Computed values

Calculations on the saddle point for C migration into the Al/Co-terminated (110) surface of CoAl (θ_C = 1.5 atoms/nm², between the lowest energy minima in the depth ranges 0–2.15 Å and 2.15–4.3 Å) with rev-vdW-DF2 yield a C height above the topmost atoms of the clean surface of -2.57 Å, a C–Co nearest-neighbour distance of 1.75 Å, a C–Al nearest-neighbour distance of 1.94 Å and a net charge on carbon (Bader partitioning) of -1.64 e. Calculations on the reaction SnH4(g) + H* → SnH3* + H2(g) (exchange with a surface group; the two bonds swap partners) at a surface Ge atom on (110) face of germanium capped with hydrogen atoms (1.36 nm² slab cell) with r²SCAN+rVV10 (remark: not checked against measurements; other bonds change too; the product isn't quite the equation's) yield an energy of the separated products relative to the separated reactants of 0.31 eV, a reaction energy to the adsorbed product state, referenced to the separated reactants, before desorption of 0.28 eV and an E_des (product) of 0.04 eV.